DFT results

compound & space group & theory & remark & net magnetic moment [μB/atom] \\
\hline
La2N3H3 & C2/m & DFT-r2SCAN & - & 0.00 \\
orthorhombic AuHf$_{23}$O$_{48}$ & Imm2 & DFT-r2SCAN & - & 0.00 \\
hexagonal PrPdTl & P-62m & DFT-r2SCAN & 4f moments left out & 0.00 \\
triclinic Na$_7$Mg$_8$Au$_7$HfSn$_3$Sb$_2$O$_{28}$ & P1 & DFT-r2SCAN & - & 0.00 \\
orthorhombic Cu$_2$SnTe$_3$ & Imm2 & r2SCAN+rVV10 & - & 0.00 \\
TaMnCu6 & Fm-3m & DFT-r2SCAN & - & 0.29 \\
CsNaSiAs2 & C2/m & r2SCAN+rVV10 & - & 0.00 \\
orthorhombic CaGaAlO$_4$ & Imma & DFT-r2SCAN & - & 0.00 \\
monoclinic Zn$_4$In$_3$GaAs$_4$Te$_4$ & Cm & r2SCAN+rVV10 & - & 0.00 \\
Al3VN4 & P63/mmc & DFT-r2SCAN & - & 0.00 \\
orthorhombic Cs$_2$Pd$_3$S$_4$ & Fmmm & DFT-PBEsol & - & 0.00 \\
BaSrOI2 & C2/m & DFT-r2SCAN & - & 0.00 \\
tetragonal barium triselenide (BaSe$_3$) & P-42$_1$m & DFT-r2SCAN & - & 0.00 \\
orthorhombic KSc$_8$B$_{12}$ & Pmma & r2SCAN+rVV10 & - & 0.00 \\
tetragonal NaLiCuAl$_4$Si$_2$ & I4mm & DFT-r2SCAN & - & 0.00 \\
α-Hg3S2Cl2 & I213 & r2SCAN+rVV10 & - & 0.00 \\